## aqueous conversion of [Ti(C6H5O3)(OH)3(H2O)] (distorted octahedral, singlet, ligand bound by 1 carbonyl O and 1 phenolic O) to [Ti(C6H5O3)(OH)3] (trigonal bipyramidal, singlet, ligand bound by 1 carbonyl O and 1 phenolic O), balanced by liquid water; ligand, in any protonation state: maltolate
LC-ωPBE-D3(BJ)/SMD//B3LYP-D4 with no outer waters results
remark: not checked against measurements
standard free energy change ΔG° at 25 °C: -5.7 kJ mol⁻¹

## amorphous SiO₂ film surface with an areal OH density of 4.1/nm², reaction O-H* + GaMe3 → O-GaMe2* + CH4 (GaMe3 = trimethylgallium), 1.45 nm² cell
rev-vdW-DF2//r²SCAN+rVV10 results
remark: r2SCAN+rVV10 missed its lab check on barriers; one patch of a glass that a learned potential made; the slab has a lower form
activation barrier from the adsorbed state: 0.25 eV
TS energy relative to separated reactants: -0.33 eV

## pristine Mo(110), reaction MoO2Cl2 → MoO2Cl* + Cl* at a full inhibitor layer of methoxytrimethylsilane (bound by SiMe3(OMe) → SiC4H11O* + ½ H2; 2.6 per nm²), 1.54 nm² cell, gas at 10 Pa
transition-state theory on r²SCAN+rVV10 results
remark: not checked against measurements; an unconfirmed saddle; the product can fall back, so it assumes a further step that takes 1 s; with estimated vibrations
log10 of the net rate per site in s⁻¹ at 250 °C, for this reaction in the absence of competing ones: 2.8
log10 of the net rate per site in s⁻¹ at 400 °C, for this reaction in the absence of competing ones: 2.2
log10 of the net rate per site in s⁻¹ at 550 °C, for this reaction in the absence of competing ones: 1.8

## water attack facilitated by H₃PO₄(aq) on the SiN_x model cluster Si(NHSiH₃)₂F-NHSiH₃ with rupture of the Si–N bond, 3 further explicit waters, etchant at 1 mol/L, associative path
LC-ωPBE-D3(BJ)/SMD//B3LYP-D4 results
remark: this method missed its lab check; ωB97M-V's Si-N barriers are far below those from measured etch rates
maximum Gibbs energy rise from the reactants or any on- or off-path minimum to a later transition state at 25 °C: 64.8 kJ mol⁻¹
log10 k (Eyring, per bond, k in s⁻¹, 25 °C, 1 M etchant): 1.4

## amorphous ternary oxide containing indium and gallium in a mole ratio of 1 to 1, O vacancy holding two H (charge +1; as H2; the missing O was bonded to 1 In and 2 Ga; nearest metals Ga at 1.8 Å, In at 2.1 Å, Ga at 3.0 Å, Ga at 3.0 Å and Ga at 3.2 Å)
LAK on r²SCAN geometries results
remark: not checked against measurements; a learned potential made the glass; it may ionize in a larger cell; this form is never the stable one in HSE06
rms EPR linewidth ΔB_rms (whole pattern, In, Ga and H hyperfine structure): 137.0 mT
root-mean-square width of the entire electron spin resonance spectrum arising from indium, gallium and hydrogen hyperfine interactions (neglecting the nucleus that broadens it most): 81.6 mT
unpaired-spin participation ratio relative to the cell size (about 180 atoms): 0.043

## gas-phase reaction MoO2Br2 + HOSiH2OSiH2OH → MoO(OSiH2OSiH2OH)(OH)Br2, second reactant: a molecular model of a pair of neighbouring silanols; surface modeled: silica
transition-state theory with Eckart tunneling on r²SCAN-D4//ωB97X-D3(BJ) results
remark: not checked against measurements; a proton relay through the neighboring OH wasn't searched, and can be far lower; another of the model's groups binds in the highest saddle, which may lie too low
log10 k_HPL at 100 °C (k in cm³/molecule/s): -20.3
log10 k_HPL at 200 °C (k in cm³/molecule/s): -19.7
log10 k_HPL at 300 °C (k in cm³/molecule/s): -19.2
log10 k_HPL at 400 °C (k in cm³/molecule/s): -18.8

## CH₃CHNCH₃ on the Al-terminated (001) surface of θ-phase CuAl₂
detailed balance with unit sticking on r²SCAN+rVV10//rev-vdW-DF2 results
remark: the same calculation in rev-vdW-DF2 missed its lab check on binding energies
log10 of the desorption rate constant in s⁻¹ at 200 °C: -6.7
log10 of the desorption rate constant in s⁻¹ at 300 °C: -2.3
log10 of the desorption rate constant in s⁻¹ at 400 °C: 0.7

## amorphous indium gallium zinc oxide with an atomic ratio of In:Ga:Zn = 1:4:1, In atom (neighbours O at 2.04, 2.08, 2.15, 2.19 and 2.38 Å; nearest metal Ga at 3.11 Å; 4.35 Å from the defect) at an O vacancy (charge +1; the missing O was bonded to 1 In and 2 Ga; nearest metals Ga at 1.8 Å, Ga at 1.9 Å, In at 2.2 Å, Ga at 3.0 Å and Ga at 3.2 Å)
HSE06 on r²SCAN geometries results
remark: a learned potential made the glass; this form is never the stable one in HSE06
site-projected s spin magnetisation (PAW sphere): 0.002 electrons
spin-up minus spin-down p occupancy of the atom's PAW sphere: 0.000 electrons
local d spin magnetization in the PAW sphere: 0.000 electrons

## MoF₆ adsorbed on the H-precovered (7.3 nm⁻²), Si-terminated (112) surface of tetragonal MoSi₂, 1.24 nm² cell
RPBE//rev-vdW-DF2 results
remark: the same calculation in rev-vdW-DF2 missed its lab check on clean surfaces; the surface itself rearranges; the layer rearranges into a higher form than its reference, and a lower one may exist; a ligand has nearly left the adsorbed molecule
adsorbate binding energy (negative = attractive): -0.90 eV
adsorption energy difference from the bare surface (positive if weaker): 1.02 eV

## bcc Mo(110) / D022 Al3Ta(112) junction, listed from the bottom up, matched at 12:3 surface cells, strained by up to 1%, close-packed rows parallel
r2SCAN results
remark: an idealized interface
interlayer separation at the Mo/Al₃Ta interface, Mo underneath: 2.27 Å
nearest-neighbor Mo-Al separation between the lower Mo and the upper Al₃Ta: 2.62 Å
nearest-neighbor Mo-Ta separation between the lower Mo and the upper Al₃Ta: 2.70 Å

## amorphous indium gallium zinc oxide with an atomic ratio of In:Ga:Zn = 2:3:1, O atom (bonded to 2 In and 2 Ga; 3.81 Å from the defect) at an O vacancy holding one H (charge -1; as H on metal; the missing O was bonded to 2 In and 1 Ga; nearest metals Ga at 1.8 Å, In at 2.2 Å, In at 2.2 Å, Ga at 3.4 Å and In at 3.5 Å)
LAK on r²SCAN geometries results
remark: such values missed their lab check; a learned potential made the glass; it may ionize in a larger cell; metals trap two of the electrons, and in HSE06 such forms are almost never as stable as charge +1; includes a lasting rearrangement of the glass; the sign means little, as η is near 1
¹⁷O QCC (C_Q): 2.25 MHz

## atomic H adsorbed on Rh(111) precovered with 6.0 I per nm², 1.01 nm² cell
rev-vdW-DF2 results
remark: this method missed its lab check on clean surfaces
energy of formation from H₂(g): -0.31 eV
adsorption energy difference from the bare surface (positive if weaker): 0.21 eV

## amorphous InGaZnO₄, In atom (neighbours O at 2.06, 2.09, 2.13, 2.18 and 2.27 Å; nearest metal Ga at 2.95 Å; 5.28 Å from the defect) at an O vacancy holding one H (charge 0; as H on metal; the missing O was bonded to 2 In and 1 Zn; nearest metals In at 1.9 Å, In at 2.2 Å, Zn at 2.4 Å, Ga at 3.4 Å and Ga at 3.6 Å)
LAK on r²SCAN geometries results
remark: a learned potential made the glass; it may ionize in a larger cell; this form is never the stable one in HSE06
site-projected s spin magnetisation (PAW sphere): 0.003 electrons
spin-up minus spin-down p occupancy of the atom's PAW sphere: 0.001 electrons
local d spin magnetization in the PAW sphere: 0.000 electrons

## *Mo(NH₂)F₂ → *Mo(HF)(NH)F on β-Mo₂N(001) (Mo/N termination)
rev-vdW-DF2 results
remark: this method puts whole depositions too far uphill
ΔE_rxn (species adsorbed separately): 1.33 eV

## 4H-SiC/SiO₂ heterostructure formed on the polar faces, Si atom (bonded to 4 C at 1.84 to 1.92 Å; bonded to the added C; 3.2 Å into the 4H-SiC from the interface at the Si face (0001) of 4H-SiC) at interstitial C (charge +1; spin moment 1 μB; 4.3 Å into the 4H-SiC from the interface at the Si face (0001) of 4H-SiC) in a stack
HSE06 ΔSCF results
remark: atoms' shifts narrowly missed their lab check; one small model of the interface; the mean of any spin-split line; the frozen core made Si's shifts 12% too large in test molecules
Si 2p binding energy minus its average over interior sites of the 4H-SiC without the defect: 0.98 eV

## La₃Pt₂ (R-3), r2SCAN structure
PBEsol results
specific Sharvin conductance, (0001) plane: 0.285 ×10¹⁵ S/m²
specific Sharvin conductance, (10-10) plane: 0.278 ×10¹⁵ S/m²
specific Sharvin conductance, (11-20) plane: 0.279 ×10¹⁵ S/m²
specific Sharvin conductance, (10-11) plane: 0.277 ×10¹⁵ S/m²